When Na2MgGeTe4 (#121) is calculated with DFT-r2SCAN, the net magnetic moment is 0.00 μB per atom.
When CdSiN2 (#26) is calculated with DFT-r2SCAN, the net magnetic moment is 0.00 μB per atom.
When LuCrO3 (#62) is calculated with r²SCAN+U, the net magnetic moment is 0.00 μB per atom.
We ran DFT-r2SCAN on Mg3Pd (P63/mmc) and found that its net magnetic moment is 0.00 μB per atom.
We ran DFT-r2SCAN on TiFeNi6 (P4/mmm) and found that its net magnetic moment is 0.66 μB per atom.
When Li4Cr3Ti3Nb2O16 (#8) is calculated with r²SCAN+U (remark: the magnetic order is undecided), the net magnetic moment is 0.14 μB per atom.
We ran DFT-r2SCAN on YZrRu2 (#123) and found that its net magnetic moment is 0.00 μB per atom.
When ZrSi2-type HfGe2 is calculated with r²SCAN+rVV10, the net magnetic moment is 0.00 μB per atom.
When Mn16FeCr7O32 (#2) is calculated with DFT-HSE06 (remark: the magnetic order is undecided), the net magnetic moment is 0.32 μB per atom.
We ran optB86b-vdW on alpha-SnSe and found that its net magnetic moment is 0.00 μB per atom.
When AcCuGa6 (#123) is calculated with DFT-r2SCAN, the net magnetic moment is 0.00 μB per atom.
When LiBiO2 (P4/nmm) is calculated with rev-vdW-DF2, the net magnetic moment is 0.00 μB per atom.
When Sr2AgGe2 (#12) is calculated with DFT-r2SCAN, the net magnetic moment is 0.00 μB per atom.
We ran DFT-r2SCAN on Zr2Ni3Si4 (#64) and found that its net magnetic moment is 0.00 μB per atom.
We ran DFT-PBEsol on V5Sn (#65) and found that its net magnetic moment is 0.00 μB per atom.
We ran DFT-r2SCAN on MnAlSi (#107) and found that its net magnetic moment is 0.00 μB per atom.
When Tm4GeSe3 (#139) is calculated with r²SCAN+rVV10 (remark: 4f moments left out), the net magnetic moment is 0.00 μB per atom.
When Ho2NiIn (#63) is calculated with DFT-r2SCAN (remark: 4f moments left out), the net magnetic moment is 0.00 μB per atom.
When Li3ScO3 (#162) is calculated with DFT-r2SCAN, the net magnetic moment is 0.00 μB per atom.
We ran DFT-r2SCAN on La2MgTiO6 (#14) and found that its net magnetic moment is 0.00 μB per atom.
When AlGeTe (#166) is calculated with optB88-vdW, the net magnetic moment is 0.00 μB per atom.
When AuSb (Pmma) is calculated with r²SCAN+rVV10, the net magnetic moment is 0.00 μB per atom.
When Al2TeSe2 (#109) is calculated with r²SCAN+rVV10, the net magnetic moment is 0.00 μB per atom.
When ZrTaSb (#139) is calculated with DFT-r2SCAN, the net magnetic moment is 0.00 μB per atom.